First-principles data

| Crystal | Space group | Theory | ε_∞ (r2SCAN) |
|---|---|---|---|
| TaOBr3 | P21/m | r2SCAN | 3.32 |
| ordered Ge0.75Si0.25 | I-42d | r2SCAN | 14.63 |
| Ba3Y4O9 | R-3c | r2SCAN | 3.88 |
| AuVO3 | Imma | r2SCAN | 4.64 |
| Na2SbAsSeS3 | P1 | r2SCAN | 7.06 |
| MgZnGe2As4 | P2221 | r2SCAN | 11.83 |
| HfTa2O6 | P4_2/mnm | r2SCAN | 9.93 |
| NbO2I | Ama2 | r2SCAN | 6.29 |